formula  symmetry  system  theory  result  experiment
In-Pb-Sn compound In$_{2}$Pb$_{4}$Sn  I4/mmm  -  PBEsol with the coupling to phonons  Sommerfeld constant γ 18.18 mJ/(mol K²)  -
Ag$_{2}$MnHfS$_{4}$ (silver manganese hafnium sulfide)  Pm  -  r²SCAN+rVV10  formation energy per atom -1.0 eV/atom  -
SrNi$_{3}$Ge$_{2}$ (strontium nickel germanide)  P6$_{3}$/mmc  -  r²SCAN+rVV10, from the Fermi surface  mean plasma frequency 4.89 eV  -
HfZr3Fe8  R3m  -  DFT-r2SCAN  formation energy per atom -0.2 eV/atom  -
Cs$_{3}$AsO$_{4}$  Cm  -  DFT-r2SCAN  formation energy per atom -1.8 eV/atom  Cs3AsO4 (phase not stated): formation enthalpy = -1668.5 kJ/mol (298.15 K)
Li2Ge3ON4  Pca21  -  r²SCAN+rVV10 with independent particles and HSE06's gap, at long wavelengths  long-wavelength birefringence in the independent-particle approximation 0.022; independent-particle refractive index in the long-wavelength limit 2.04  -
Li-Tl-In compound LiTlIn  P4mm  -  DFT-r2SCAN  net magnetic moment μ 0.0 Bohr magnetons per atom  -
monoclinic Mo$_{2}$Ag$_{2}$O$_{7}$  P2$_{1}$/c  gap: HSE06, wavelength: 589, thickness: 500  an independent-particle absorption spectrum with spin-orbit coupling (r²SCAN, with HSE06's shift)  calculated absorption onset offset E$_{onset}$ − E$_{g}$ including SOC 0.04 eV; SOC-included refractive index at a wavelength of 589 nm 2.49; SOC-included refractive-index anisotropy Δn at 589 nm 0.046  -
Re-Ru-Al compound Re$_{4}$RuAl$_{2}$  I4/mmm  -  DFT-r2SCAN  mean atomic volume 14 A^3/atom  -
Zr$_{6}$PtSb$_{2}$ (zirconium platinum antimonide)  P$\bar{6}$2m  -  DFT-r2SCAN  solar absorptance of a flat surface 44 %; plasmonic quality factor −ε$_{1}$/ε$_{2}$ at 633 nm 0.00; reflectance (633 nm) 54 %; visible light transmittance of a film 10 nm thick 23 %  -
AgCNO  Cmcm  -  r²SCAN+rVV10  mean atomic volume 14 A^3/atom  -
As  Pm$\bar{3}$m  -  DFT-r2SCAN  calculated band gap E$_{g}$ 0.0 eV  As (amorphous): band gap = 1.18 eV (300 K)
BaZr$_{2}$S$_{3}$ (barium zirconium sulfide)  P$\bar{3}$m1  -  r²SCAN+rVV10  solar absorptance of a flat surface 40 %; plasmonic quality factor −ε$_{1}$/ε$_{2}$ at 633 nm 0.68; reflectance (633 nm) 65 %; visible light transmittance of a film 10 nm thick 45 %; difference in %R between polarizations (λ = 633 nm) 4 points; plasma frequency anisotropy ω$_{p}$,mid/ω$_{p}$,max along the principal axes 1  -
Na-Pd-Pt compound Na$_{2}$PdPt  P$\bar{6}$m2  -  the learned potential PET-MAD, at its own relaxed structure and not DFT's  volume V after geometry optimisation with a machine-learned force field 16.82 A^3/atom; ML-potential energy of formation for structures optimised with the same potential -0.146 eV/atom; formation energy with respect to competing phases, with relaxations and energies from the same ML interatomic potential 87 meV per atom  -
Hg-Tl compound Hg$_{3}$Tl  Pm$\bar{3}$m  -  DFT-r2SCAN  net magnetic moment μ 0.0 Bohr magnetons per atom  -
LiBaP (lithium barium phosphide)  P$\bar{6}$m2  -  DFT-r2SCAN  calculated density 3.81 g/cm^3; decomposition energy (negative if stable) 39 meV per atom; E$_{coh}$ 3.40 eV/atom  -
MnFe5Si2  P4/mmm  -  DFT-r2SCAN  formation energy per atom -0.2 eV/atom  -
Tl$_{3}$SbTe$_{3}$  R3m  -  DFT-HSE06  calculated band gap E$_{g}$ 0.8 eV  -
Tl$_{3}$TaS$_{4}$ (thallium tantalum sulfide)  I$\bar{4}$3m  -  r²SCAN, static, by perturbation theory  maximum static SHG coefficient for parallel polarizations 9.55 pm/V; powder average of the second-order non-linear coefficient d at zero frequency 6.99 pm/V  -
YSbBr$_{6}$  R$\bar{3}$  -  r²SCAN+rVV10  calculated band gap E$_{g}$ 2.6 eV  -
CsClF  I4/mmm  -  DFT-HSE06  net magnetic moment μ 0.0 Bohr magnetons per atom  -
NaAg2SbO4  P2/c  -  DFT-r2SCAN  net magnetic moment μ 0.0 Bohr magnetons per atom  -
BaSb$_{2}$Te$_{2}$S$_{2}$  Pnma  -  r²SCANh  net magnetic moment μ 0.0 Bohr magnetons per atom  -
PNCl$_{2}$  I$\bar{4}$2d  -  r²SCAN+D4  ω$_{max}$(Γ) without LO-TO splitting 1286 cm^-1  -